Simulation summary

Task: estimate the r²SCAN result for orthorhombic Sc2Ni (No. 62).
Answer: D_calc 4.41 g cm⁻³, energy relative to the most stable decomposition products -10 meV per atom, cohesive energy of the solid 4.57 eV/atom and electronic density of states at the Fermi level N(EF) 1.05 per eV per atom

Task: estimate the r2SCAN+rVV10 result for tetragonal Na2ZnS2 (No. 111).
Answer: D_calc 2.59 g cm⁻³, energy relative to the most stable decomposition products 171 meV per atom and cohesive energy of the solid 3.03 eV/atom

Q: What does r²SCAN give for hexagonal K2Ti(TeO3)3 (No. 176)?
A: The D_calc is 3.66 g cm⁻³, the energy relative to the most stable decomposition products is 77 meV per atom and the cohesive energy of the solid is 4.29 eV/atom.

Task: estimate the rev-vdW-DF2 result for trigonal BaMg2Sb2 (No. 164).
Answer: D_calc 4.43 g cm⁻³ and energy relative to the most stable decomposition products -101 meV per atom
As measured, it has a density of 4.47 g/cm³ (Al2CaSi2 type, X-ray density).

Q: What does r2SCAN+U give for tetragonal barium diuranate (BaU2O7) (No. 141)?
A: The D_calc is 7.82 g cm⁻³ and the energy relative to the most stable decomposition products is -16 meV per atom.

Q: What does r²SCAN give for Th5Ir2In4 (Pbam)?
A: The D_calc is 11.45 g cm⁻³, the cohesive energy of the solid is 5.56 eV/atom and the electronic density of states at the Fermi level N(EF) is 0.575 per eV per atom.

Q: What does r²SCAN give for tetragonal chromium(II) selenide (CrSe) (No. 131)?
A: The D_calc is 4.56 g cm⁻³, the energy relative to the most stable decomposition products is 151 meV per atom and the cohesive energy of the solid is 3.58 eV/atom.
Measurements on CrSe (P63/mmc) find a density of 6.1 g/cm³.

Task: estimate the r²SCAN result for orthorhombic LaAl (No. 63).
Answer: D_calc 4.60 g cm⁻³, energy relative to the most stable decomposition products 56 meV per atom, cohesive energy of the solid 4.17 eV/atom and electronic density of states at the Fermi level N(EF) 0.77 per eV per atom

Task: estimate the r2SCAN+U result for monoclinic Mn7S2Cl10 (No. 12).
Answer: D_calc 3.05 g cm⁻³ and energy relative to the most stable decomposition products 44 meV per atom

Task: estimate the r²SCAN result for hexagonal LuC8 (No. 191).
Answer: D_calc 5.02 g cm⁻³, energy relative to the most stable decomposition products 199 meV per atom, cohesive energy of the solid 7.19 eV/atom and electronic density of states at the Fermi level N(EF) 0.16 per eV per atom

Task: estimate the r2SCAN+rVV10 result for monoclinic ordered CsIn0.5Ga0.5Se2 (No. 12).
Answer: D_calc 4.85 g cm⁻³ and cohesive energy of the solid 3.38 eV/atom

Q: What does r2SCAN+U give for monoclinic vanadium sesquioxide (V2O3) (No. 12)?
A: The D_calc is 3.61 g cm⁻³ and the energy relative to the most stable decomposition products is 162 meV per atom.
In experiments on V2O3 (R-3c), the density is 4.87 g/cm³ (293 K).